| Formula | Symmetry | Case | Method | Remark | V/N [A^3/atom] |
|---|---|---|---|---|---|
| O₂WZr | P-6, hexagonal | - | MACE-MPA-0 (machine-learned potential) | doubtful: it relaxed to a cell whose proportions differ from the given one's by over 8% | 13.1 |
| Al₂AsGaSb₂ | Imm2, orthorhombic | +1.5% biaxial strain in the (001) plane | PW91 | - | 28.3 |
| In2GaAl2P5 | Cm | +2.25% biaxial strain in the (100) plane | MACE-MPA-0 (machine-learned potential) | - | 23.6 |
| CSi₃ | P3m1, trigonal | - | MACE-MPA-0 (machine-learned potential) | - | 14.7 |
| Cd5ZnS6 | C2/m | - | PBE | - | 20.5 |
| G-phase Al₁₆Co₇Zr₆ | - | -1% uniaxial strain along [001] | EAM (force field) | - | 16.3 |
| ordered Ta₀.₄Nb₀.₆N | P-6m2, hexagonal | +1.2% biaxial strain in the (0001) plane | PBEsol | - | 10.9 |
| CCr₂N₂Zr | I4mm, tetragonal | -1.2% biaxial strain in the (001) plane | PBEsol | - | 9.7 |